DFT results

CuNiO2 (C2/m), (100) surface, 4.8 Å film
functional: r2SCAN meta-GGA
remark: doubtful
mean distance to the nearest neighbour: 1.974 Å
distance between the film's outermost nuclei: 2.861 Å
shortest distance between two atoms: 1.956 Å

CaMgBi intermetallic (I4/mmm, #139), (100) face, t<sub>film</sub> = 6.8 Å
functional: r2SCAN meta-GGA
mean distance to the nearest neighbour: 3.160 Å
distance between the film's outermost nuclei: 4.943 Å
shortest distance between two atoms: 3.065 Å

Sc6Zr2Ag (P-62m), (10-10) surface, 14.6 Å film
functional: r2SCAN meta-GGA
mean distance to the nearest neighbour: 2.957 Å
distance between the film's outermost nuclei: 12.91 Å
shortest distance between two atoms: 2.744 Å

Pt5Cu7 (C2/m), (010) surface, 12.1 Å film
functional: r2SCAN meta-GGA
mean distance to the nearest neighbour: 2.568 Å
distance between the film's outermost nuclei: 10.68 Å
shortest distance between two atoms: 2.513 Å

Mo2RuTe4 (P-1), (001) surface, 14.1 Å film
functional: r2SCAN meta-GGA
mean distance to the nearest neighbour: 2.665 Å
distance between the film's outermost nuclei: 12.86 Å
shortest distance between two atoms: 2.633 Å

CaBiO2I (I4mm), (100) surface, 4.0 Å film
functional: HSE06 hybrid DFT
mean distance to the nearest neighbour: 2.352 Å
distance between the film's outermost nuclei: 4.285 Å
shortest distance between two atoms: 2.021 Å

Sn (Pa-3), (110) surface, 8.5 Å film
functional: DFT (PBEsol)
mean distance to the nearest neighbour: 3.026 Å
distance between the film's outermost nuclei: 7.471 Å
shortest distance between two atoms: 3.021 Å

Fe<sub>4</sub>Pt<sub>5</sub>Ni<sub>4</sub> intermetallic (I4/m, #87), (101) face, t<sub>film</sub> = 3.4 Å
functional: DFT (PBEsol)
mean distance to the nearest neighbour: 2.368 Å
distance between the film's outermost nuclei: 2.375 Å
shortest distance between two atoms: 2.289 Å

NpS2 (P4/nmm), (001) surface, 22.4 Å film
functional: DFT (PBEsol)
mean distance to the nearest neighbour: 2.758 Å
distance between the film's outermost nuclei: 20.41 Å
shortest distance between two atoms: 2.725 Å

Pd<sub>4</sub>Ag intermetallic (R-3m, #166), (10-11) face, t<sub>film</sub> = 9.5 Å
functional: r2SCAN meta-GGA
mean distance to the nearest neighbour: 2.715 Å
distance between the film's outermost nuclei: 8.788 Å
shortest distance between two atoms: 2.670 Å

mercury arsenide (HgAs<sub>2</sub>) (P-3m1, #164), (10-11) face, t<sub>film</sub> = 13.9 Å
functional: DFT (PBEsol)
mean distance to the nearest neighbour: 2.633 Å
distance between the film's outermost nuclei: 13.41 Å
shortest distance between two atoms: 2.484 Å

CrN<sub>2</sub> (chromium dinitride) (P-6m2, #187), (11-20) face, t<sub>film</sub> = 6.7 Å
functional: r2SCAN meta-GGA
remark: doubtful
mean distance to the nearest neighbour: 1.509 Å
distance between the film's outermost nuclei: 5.470 Å
shortest distance between two atoms: 1.237 Å

TaMnFeSn (F-43m), (110) surface, 12.9 Å film
functional: r2SCAN meta-GGA
mean distance to the nearest neighbour: 2.611 Å
distance between the film's outermost nuclei: 12.10 Å
shortest distance between two atoms: 2.524 Å

TiSi (titanium monosilicide) (Cmcm, #63), (010) face, t<sub>film</sub> = 18.6 Å
functional: r2SCAN meta-GGA
mean distance to the nearest neighbour: 2.502 Å
distance between the film's outermost nuclei: 16.34 Å
shortest distance between two atoms: 2.381 Å

MnN (manganese mononitride) (I4/m, #87), (110) face, t<sub>film</sub> = 10.5 Å
functional: r2SCAN meta-GGA
mean distance to the nearest neighbour: 1.780 Å
distance between the film's outermost nuclei: 8.797 Å
shortest distance between two atoms: 1.747 Å

Sc<sub>3</sub>RhNi<sub>2</sub> intermetallic (P4/mmm, #123), (101) face, t<sub>film</sub> = 9.0 Å
functional: r2SCAN meta-GGA
mean distance to the nearest neighbour: 2.619 Å
distance between the film's outermost nuclei: 7.809 Å
shortest distance between two atoms: 2.518 Å

indium gallium aluminum antimonide (InGa<sub>3</sub>AlSb<sub>5</sub>) (Cm, #8), (010) face, t<sub>film</sub> = 6.6 Å
functional: HSE06 hybrid DFT
mean distance to the nearest neighbour: 2.672 Å
distance between the film's outermost nuclei: 5.122 Å
shortest distance between two atoms: 2.635 Å

K<sub>2</sub>MgGeS<sub>4</sub> (C2, #5), (100) face, t<sub>film</sub> = 3.5 Å
functional: HSE06 hybrid DFT
mean distance to the nearest neighbour: 2.511 Å
distance between the film's outermost nuclei: 1.998 Å
shortest distance between two atoms: 2.270 Å

NaBGeO<sub>4</sub> (I-4, #82), (100) face, t<sub>film</sub> = 7.2 Å
functional: HSE06 hybrid DFT
mean distance to the nearest neighbour: 1.631 Å
distance between the film's outermost nuclei: 5.466 Å
shortest distance between two atoms: 1.370 Å

BaZnIn<sub>4</sub> intermetallic (Cmcm, #63), (110) face, t<sub>film</sub> = 9.0 Å
functional: r2SCAN meta-GGA
mean distance to the nearest neighbour: 2.948 Å
distance between the film's outermost nuclei: 7.985 Å
shortest distance between two atoms: 2.704 Å

Ni3In4 (C2/m), (001) surface, 4.9 Å film
functional: r2SCAN meta-GGA
mean distance to the nearest neighbour: 2.542 Å
distance between the film's outermost nuclei: 2.977 Å
shortest distance between two atoms: 2.498 Å

Ti2Ru3Ga (P-3m1), (10-10) surface, 3.7 Å film
functional: r2SCAN meta-GGA
mean distance to the nearest neighbour: 2.467 Å
distance between the film's outermost nuclei: 2.545 Å
shortest distance between two atoms: 2.302 Å

calcium mercury bromide (Ca<sub>2</sub>HgBr<sub>6</sub>) (C2/m, #12), two-dimensional (2D) nanosheet, 3 ML
functional: r2SCAN+D3(BJ)
mean distance to the nearest neighbour: 2.862 Å
height between the outermost atoms: 15.86 Å
mean spacing of the layers: 6.309 Å

ScHf<sub>2</sub>Rh<sub>4</sub>Zn intermetallic (R-3m, #166), (10-10) face, t<sub>film</sub> = 6.4 Å
functional: r2SCAN meta-GGA
mean distance to the nearest neighbour: 2.592 Å
distance between the film's outermost nuclei: 5.312 Å
shortest distance between two atoms: 2.500 Å

Ta<sub>7</sub>Cr<sub>6</sub> intermetallic, (10-11)-cut slab, around 8 angstroms thick, outermost chromium swapped out for cobalt
functional: DFT (PBEsol)
mean distance to the nearest neighbour: 2.478 Å
height between the outermost atoms: 7.351 Å
distance from a replaced site to the nearest atom of the rest of the film: 2.440 Å

lanthanum bismuth oxide (LaBiO<sub>3</sub>) (Pnma, #62), (100) face, t<sub>film</sub> = 12.9 Å
functional: r2SCAN meta-GGA
mean distance to the nearest neighbour: 2.172 Å
distance between the film's outermost nuclei: 11.53 Å
shortest distance between two atoms: 2.094 Å

calcium palladium gallium germanide (Ca<sub>3</sub>PdGa<sub>3</sub>Ge<sub>2</sub>) (P-62m, #189), (10-10) face, t<sub>film</sub> = 6.0 Å
functional: r2SCAN meta-GGA
mean distance to the nearest neighbour: 2.773 Å
distance between the film's outermost nuclei: 5.113 Å
shortest distance between two atoms: 2.676 Å

lanthanum platinum gold silicide (LaPtAuSi<sub>2</sub>), (100)-cut slab, ~11 Å thick, indexed on the ordered crystal's axes, outermost Au replaced by Cu
functional: DFT (PBEsol)
mean distance to the nearest neighbour: 2.568 Å
height between the outermost atoms: 8.792 Å
distance from a replaced site to the nearest atom of the rest of the film: 2.433 Å

TiPtAuCu (I-4m2), (100) surface, 7.8 Å film
functional: r2SCAN meta-GGA
mean distance to the nearest neighbour: 2.643 Å
distance between the film's outermost nuclei: 6.177 Å
shortest distance between two atoms: 2.568 Å

Pt<sub>2</sub>CuIn intermetallic (I4/mmm, #139), (100) face, t<sub>film</sub> = 8.1 Å
functional: r2SCAN meta-GGA
mean distance to the nearest neighbour: 2.689 Å
distance between the film's outermost nuclei: 6.625 Å
shortest distance between two atoms: 2.636 Å

NiTe (R3m), (11-20) surface, 15.5 Å film
functional: r2SCAN meta-GGA
mean distance to the nearest neighbour: 2.505 Å
distance between the film's outermost nuclei: 14.24 Å
shortest distance between two atoms: 2.458 Å

CrIr intermetallic (P4/mmm, #123), (101) face, t<sub>film</sub> = 4.3 Å
functional: DFT (PBEsol)
remark: doubtful: the cells may be in different spin or electronic states, so their differences needn't come from the stated change
mean distance to the nearest neighbour: 2.404 Å
distance between the film's outermost nuclei: 2.027 Å
shortest distance between two atoms: 2.365 Å